Al6Co5Fe (010) (Cmmm), film 12.0 angstroms in thickness / HISS / work function φ 4.65 eV
Co3NbTi2 (Imma) / MS-PBEl / density of states N(E) averaged over approximately E_F ± 0.4 eV 0.721 states/eV per atom
Nb4Ru3V (Cmmm) / PET-OMat-S (machine-learned potential) / ΔH_f -0.21 eV atom⁻¹
Co2IrTi3 (P4/mmm), Mn_Co, substitution level 1/8 / PET-OMat-S (machine-learned potential) / substitution energy E_sub -0.17 eV
GaInSSe (100) (Pmn21), film 9.7 angstroms in thickness / r²SCAN / E_vac − E_VBM 5.69 eV
MgTa2N4 (Cmcm), neutral H interstitial, 42-atom cell / r²SCAN / max. displacement of host atoms 0.355 Å
Pd2Zn5, (100)-oriented film, approximately 13 Å thick, with Li on the outermost Zn sites / r²SCAN / work function φ 3.47 eV
Cu2S3Sn (Imm2) / HSE06 / theoretical bandgap 0.62 eV
Ir5PZr (P4/mmm), Nb_Zr, substitution level 1/4 / LDA / density of states N(E) averaged over approximately E_F ± 0.4 eV 0.567 states/eV per atom
Ge2LuMn2 (100) (I4/mmm), film 3.8 angstroms in thickness / HSE06 (remark: doubtful) / work function φ 4.12 eV
CoFeNiPt (R3m) / EAM (force field) / cell volume per atom 11.9 A^3/atom
Al2AsP (110) (I-42d), film 5.9 angstroms in thickness / r²SCAN / theoretical minimum direct energy gap 0.655 eV
In2SSc2 (11-20) (R-3m), film 5.2 angstroms in thickness / HSE06 (remark: doubtful: it includes the strain energy of another functional's geometry) / surface formation energy 0.91 J/m²
Hf4NiSi (P4/mcc) / PET-OMat-S (machine-learned potential) / Hill shear modulus 43.00 GPa / Young's modulus E in the Hill approximation 116.1 GPa / second-order elastic constant C11 200.6 GPa / second-order elastic constant C12 118.8 GPa / second-order elastic constant C13 80.97 GPa / second-order elastic constant C33 202.0 GPa
La2CoCuO6 (R-3), (11-20) surface, 8.2 Å film / r2SCAN+rVV10 (remark: doubtful) / net magnetic moment μ 0.27 Bohr magnetons per atom
BiInSe3 (100) (Pnma), film 9.8 angstroms in thickness / WC (remark: doubtful: it includes the strain energy of another functional's geometry) / surface formation energy 0.30 J/m²
K2AgVS4 (Fddd), (010) surface, 12.8 Å film / HSE06 / theoretical minimum direct energy gap 1.999 eV
PtSe4Y5 (Fmmm), Te_Se (site 1 of 2), substitution level 1/12 / BEEF-vdW (remark: doubtful: it includes the strain energy of another functional's geometry) / substitution energy E_sub 1.23 eV
Pb2S3Se5Sn6 (Cm) / r2SCAN+rVV10 / volumetric mass density 6.353 g/cc / average nearest-neighbour interatomic distance 2.695 Å / unit-cell parameter a 12.65 Å / lattice constant b 8.347 Å / lattice parameter c 8.633 Å / β (conventional cell) 112.0 degrees
delta′-NNb (P63/mmc), Lu_Nb, substitution level 1/18 / r2SCAN+SOC / density of states N(E) averaged over approximately E_F ± 0.4 eV 0.258 states/eV per atom
AgAsCu2S4 (Pmn21) / MS-PBEl / m_e* 0.14 m0
ZrPdAg (P63/mmc) / PET-OMAD-S (machine-learned potential) / ΔH_f -0.44 eV atom⁻¹
DyMn2Ge2 (I4/mmm), (100) surface, 3.9 Å film / PBEsol / net magnetic moment μ 2.13 Bohr magnetons per atom
Al4Co5In (P4/mmm) / PBEsol / second-order elastic constant C33 278.3 GPa / second-order elastic constant C44 131.4 GPa / Poisson's ratio (Hill) 0.248 / longitudinal sound speed in the polycrystalline material 6.779 km/s / speed of sound (shear waves, polycrystal) 3.924 km/s / Debye characteristic temperature from elastic data 567.8 K
MgMnPtRh, (110)-oriented film, ~9 Å thick / MGGAC / density of states N(E) averaged over approximately E_F ± 0.2 eV 0.419 states/eV per atom / spin polarisation in the vicinity of the Fermi level -10.69 % / maximum local spin moment 4.194 μB
TaRh2 (Cmmm), (010) surface, 11.9 Å film / rev-vdW-DF2 / theoretical bandgap 0.00 eV
KInTe2 (I4/mcm), (100) surface, 12.8 Å film / PBEsol+D3 / E_vac − E_VBM 5.30 eV
Sc4IrCu2Al (R-3m), (10-10) surface, 4.0 Å film / HISS / theoretical bandgap 0.00 eV
CdFRaSb (P4/nmm), Sn_Sb, substitution level 1/8 / rMS-RPBEl (remark: doubtful: it includes the strain energy of another functional's geometry) / substitution energy E_sub 0.76 eV
CdCe2Pd2, (100)-oriented film, approximately 12 Å thick, with La on the outermost Ce sites / PBEsol / net magnetic moment μ 0.12 Bohr magnetons per atom
CaGaGeRh2 (I4mm) / PBEsol / density of states N(E) averaged over approximately E_F ± 0.2 eV 0.416 states/eV per atom / Hill shear modulus 49.55 GPa / Young's modulus E in the Hill approximation 129.2 GPa / second-order elastic constant C11 166.9 GPa / second-order elastic constant C12 85.93 GPa / second-order elastic constant C13 80.39 GPa
Cs2HgF5 (P4/mmm), Al substituting for Hg, 1 in 4 / r2SCAN+D3(BJ)-ATM+SOC / density of states N(E) averaged over approximately E_F ± 0.4 eV 0.314 states/eV per atom